HSE06 predicts that V_As near the interface of coherently strained In0.5Al0.5As on In0.5Ga0.5As(001) (2.2 Å into the In0.5Al0.5As from interface 1, at a site bonded to 2 Al + 2 In) (remark: one site in one model; one charge is only metastable; this method missed its lab check) has a Franck–Condon (vertical) charge transition level, +1 → 0, above the In0.5Ga0.5As valence band edge of 1.21 eV, a lattice relaxation energy following the vertical +1 → 0 transition of 0.38 eV, a Franck–Condon (vertical) charge transition level, 0 → +1, above the In0.5Ga0.5As valence band edge of 0.44 eV, a lattice relaxation energy following the vertical 0 → +1 transition of 0.40 eV and a configuration-coordinate difference ΔQ between the +1 and 0 charge states of 6.2 amu^½ Å. HSE06 gives a near-interface Ga vacancy, Al2O3 on As-terminated (001) In0.5Ga0.5As (5.4 Å into the In0.5Ga0.5As from interface 1, the upper As-terminated (001) face of In0.5Ga0.5As against Al2O3, at a site bonded to 4 As) (remark: one site in one model; one charge is only metastable; not converged with the cell's size; this method missed its lab check; includes rebonding) a Franck–Condon (vertical) charge transition level, -2 → -1, above the In0.5Ga0.5As valence band edge of -0.03 eV, a lattice relaxation energy following the vertical -2 → -1 transition of 0.63 eV and a configuration-coordinate difference ΔQ between the -1 and -2 charge states of 18.5 amu^½ Å.